| formula | symmetry | functional | remark | result |
|---|---|---|---|---|
| InGa4Al2P7 | R3m, rhombohedral | PET-OMat-S (machine-learned potential) | without LO-TO splitting | highest zone-center phonon 449 cm⁻¹ |
| BaNiIn | P-6m2, hexagonal | r²SCAN+rVV10 | - | volume 28.2 Å³ per atom |
| SrYAgSe3 | Cmcm, orthorhombic | PET-OMAD-S (machine-learned potential) | - | volume 24.6 Å³ per atom |
| Nb3FeRh2 | P4/mmm | HSE | doubtful | formation energy -0.30 eV per atom |